First-principles data

crystal, space group, system, method, remark, result
antifluorite Rb2O, "Fm-3m, cubic", -, DFT-PBEsol, doubtful, directional harmonic mean hole mass ⟨1/mh*⟩⁻¹ 3.037 mₑ
cubic ZrPtGe, "F-43m, cubic", -, PW91, -, directional harmonic mean hole mass ⟨1/mh*⟩⁻¹ 0.373 mₑ; VRH shear modulus G 58.56 GPa; modulus of elasticity (Hill average) 154.7 GPa; stiffness matrix element C11 201.4 GPa; stiffness matrix element C12 115.5 GPa
InGa3Al3N7, Cm, -, DFT-PBEsol, doubtful, directional harmonic mean hole mass ⟨1/mh*⟩⁻¹ 0.618 mₑ
monoclinic InAl2N3, "Cm, monoclinic", +0.8% (100) biaxial strain, DFT-PBE, doubtful, directional harmonic mean hole mass ⟨1/mh*⟩⁻¹ 1.143 mₑ
WMoS2Te2, -, "sheet, both in-plane lattice constants changed by +2%", DFT-PBEsol, doubtful, directional harmonic mean hole mass ⟨1/mh*⟩⁻¹ 0.503 mₑ
Ca2Sb2Te5, P-3m1, -, PBE+D3(BJ), -, directional harmonic mean hole mass ⟨1/mh*⟩⁻¹ 0.189 mₑ
pyrite-type CdSe2, Pa-3, -1% biaxial strain in the (001) plane, DFT-PBE, -, directional harmonic mean hole mass ⟨1/mh*⟩⁻¹ 0.397 mₑ
orthorhombic Cu2AlGaO4, "Imm2, orthorhombic", -1% (001) biaxial strain, DFT-PBEsol, doubtful, directional harmonic mean hole mass ⟨1/mh*⟩⁻¹ 3.563 mₑ
tetragonal Pb3S2Se, "I4/mmm, tetragonal", -, DFT-r2SCAN, -, directional harmonic mean hole mass ⟨1/mh*⟩⁻¹ 0.148 mₑ
monoclinic SnGe2Si3N8, "Pm, monoclinic", -, SCAN, -, directional harmonic mean hole mass ⟨1/mh*⟩⁻¹ 1.381 mₑ
tetragonal TeMoO6, "P4/mbm, tetragonal", -, DFT (LDA), doubtful: the gap is so narrow that the bands may be inverted, directional harmonic mean hole mass ⟨1/mh*⟩⁻¹ 1.657 mₑ
MgLaYO4, I4mm, -, DFT-PBEsol, doubtful, directional harmonic mean hole mass ⟨1/mh*⟩⁻¹ 1.650 mₑ
Mg2Zn3O5, Imm2, -, DFT-PBEsol, doubtful, directional harmonic mean hole mass ⟨1/mh*⟩⁻¹ 0.761 mₑ
tetragonal Ba2MgCl4I2, "I4/mmm, tetragonal", at a pressure of 1 GPa, DFT-PBEsol, -, directional harmonic mean hole mass ⟨1/mh*⟩⁻¹ 1.176 mₑ
trigonal GaAlN2, "P3m1, trigonal", -1% (0001) biaxial strain, DFT-PBEsol, -, directional harmonic mean hole mass ⟨1/mh*⟩⁻¹ 0.598 mₑ; strain-induced change in total energy 3.232 meV per atom; mean in-plane stress σ∥ (positive = tensile) -4.632 GPa
otavite (CdCO3), "R-3c, rhombohedral", -, DFT-PBEsol, -, directional harmonic mean hole mass ⟨1/mh*⟩⁻¹ 1.634 mₑ